Rh2FeSn (I4/mmm), (112) surface by DFT-r2SCAN → workfunction 4.6 eV
Co13Ni2 (P-1), (001) surface by DFT-r2SCAN → workfunction 4.9 eV
Cu2HgSiS4 (Pmn21, orthorhombic), P substitutional on S (P(S)) by the study of a defect in HSE06 (with r2SCAN+rVV10's lattice and size correction) → defect acceptor ionization energy EA − EV calculated with HSE06 0.71 eV, HSE06 ionization energy of the deepest defect level, measured from the nearer band edge 0.71 eV
BaMgNi2 (Pmma), (101) surface by DFT-r2SCAN → γ_surf 0.5 J/m^2
La5Si3 (I4/mcm) by DFT-r2SCAN → elongation of the equilibrium crystal habit 1, flatness of the equilibrium crystal shape 1.177, proportion of the equilibrium particle surface occupied by the dominant facet type 26 %, weighted surface energy of the Wulff shape 0.89 J/m^2, energy of formation for a particle 5 nanometres in size -0.482 eV atom⁻¹, particle sphericity from the Wulff construction 0.96
Ba2CuSn3 (Fmmm, orthorhombic) by DFT-r2SCAN → volume 33 Å³ per atom
K2SnSe3 (P21/c, monoclinic) by derived from HSE06, and from the study of self-trapping (r2SCAN, with the carrier's self-interaction removed), with any spin-orbit correction → calculated band gap (including any spin-orbit correction) minus the self-trapped hole level depth 1.52 eV
HfTa2N (110) (P4/nmm, tetragonal) by DFT-PBEsol → γ_surf 2.3 J/m^2